{"compound": "amorphous SiO2 with 4.1 OH per nm², carrying the product of O-H* + Ru(EtCp)(dmpd) → O-Ru(EtCp)* + Hdmpd", "system": "H2 adsorbed, cell footprint 1.45 nm²", "method": "optB88-vdW//r2SCAN+rVV10", "remark": "not checked against measurements; one patch of a glass that a learned potential made; the precursor's own reaction is doubtful; the slab has a lower form", "energy change on adsorption of the intact molecule (negative if bound) [eV]": -0.35}
{"compound": "a-Si3N4 with 4.3 F/nm² and 4.3 NH/nm²", "system": "aniline adsorbed, cell footprint 1.16 nm²", "method": "r2SCAN+rVV10", "remark": "not checked against measurements; one patch of a glass that a learned potential made; the slab has a lower form", "energy change on adsorption of the intact molecule (negative if bound) [eV]": -0.92}